Computed values

Ba2IrPtGe (No. 129)
functional: GGA-PBEsol
electronic density of states near the Fermi level (within about 0.4 eV): 0.390 states/eV per atom
Voigt–Reuss–Hill shear modulus: 20.24 GPa
Young's modulus (Voigt–Reuss–Hill average): 54.02 GPa
C11: 108.8 GPa
C12: 51.09 GPa
C13: 31.65 GPa

GdPtP (No. 187), (11-20) surface plane, 8.2 Å thick film
functional: r²SCAN
work function Φ: 3.8 eV

Cd3Hg2STe4 (No. 160), (11-20) surface plane, 9.0 Å thick film
functional: GGA-PBEsol
electron affinity: 4.1 eV

γ-Nb4N3, Mg at the Nb position (5-fold site), 25% Mg-doped
functional: r²SCAN
electronic density of states near the Fermi level (within about 0.4 eV): 0.283 states/eV per atom

MgAl2O4 (magnesium aluminate) (No. 141), Te at the Al position, 1 of 8 replaced
functional: r²SCAN
net spin magnetization integrated over the cell: 0.999 μ_B
maximum atom-resolved spin moment: 0.375 μ_B

γ-magnesium orthogermanate, B at the Ge position, 1 of 8 replaced
functional: GGA-PBEsol
energy of substitution: 2.3 eV

Sc2NiAl (No. 123), (110) surface plane, 11.3 Å thick film
functional: GGA-PBEsol
work function Φ: 3.8 eV

Pd2Al (No. 139), (101) surface plane, 14.1 Å thick film
functional: GGA-PBEsol
remark: doubtful
electronic density of states near the Fermi level (within about 0.2 eV): 0.372 states/eV per atom